Calculated properties

Within LAK on r2SCAN geometries, a Zn atom (bonded to 4 O; 3.64 Å from the defect) at an O vacancy (charge 0; the missing O was bonded to 3 In; nearest metals In at 1.8 Å, In at 2.3 Å, In at 2.3 Å, Ga at 3.6 Å and Zn at 3.6 Å) in InGaZnO4 in a low-density amorphous state at 5.53 g/cm³ (remark: such values missed their lab check; a learned potential made the glass; the sign means little, as η is near 1) is found to have a nuclear quadrupole coupling constant C_Q of ⁶⁷Zn of -33.3 MHz.